First-principles data

formula  symmetry  system  theory  result
Al$_6$CuRu$_2$  C2/m, no. 12  at a pressure of 10 GPa  r²SCAN  lattice constant a 8.808 Å; lattice constant b 3.079 Å; lattice constant c 9.219 Å; density 6.056 g/cm³; mean distance to the nearest neighbour 2.528 Å; shortest distance from Ru to its first shell of neighbours 2.533 Å
Ge$_5$SSe$_2$Te$_2$  R$\bar{3}$m, no. 166  at a pressure of 3 GPa  r²SCAN  lattice constant a 3.987 Å; lattice constant c 48.54 Å; density 6.025 g/cm³; mean distance to the nearest neighbour 2.796 Å; shortest distance from Ge to its first shell of neighbours 2.710 Å; longest distance from Ge to its first shell of neighbours 2.904 Å
Ti2Co3Ni2Al3  P4mm  at 6 GPa  GGA-PBEsol  lattice constant a 2.807 Å; lattice constant c 14.75 Å; density 6.727 g/cm³; mean distance to the nearest neighbour 2.458 Å; shortest distance from Ni to its first shell of neighbours 2.444 Å; longest distance from Ni to its first shell of neighbours 2.851 Å
B$_4$CoNi$_7$  Amm2, no. 38  -  GGA-PBEsol  lattice constant a 6.952 Å; lattice constant b 4.199 Å; lattice constant c 6.962 Å; density 8.383 g/cm³; mean distance to the nearest neighbour 2.083 Å; shortest distance from Ni to its first shell of neighbours 2.101 Å